thermal atomic layer deposition of W on W(110) using WCl$_{5}$, HI and H$_{2}$, pulsed in that order, doses: 10 Pa for 2 s then 100 Pa for 10 s then 100 Pa for 10 s, with 5 s purges by a mean-field microkinetic model on RPBE//rev-vdW-DF2 (worse than guessing on published processes) (remark: this model missed its lab check; depends on steps whose barriers are unknown; no growth of W; that may be false, as this functional puts deposition too far uphill) → net per-cycle W growth at 100 °C 0.00 atoms/nm², net per-cycle W growth at 200 °C 0.00 atoms/nm², net per-cycle W growth at 300 °C 0.057 atoms/nm²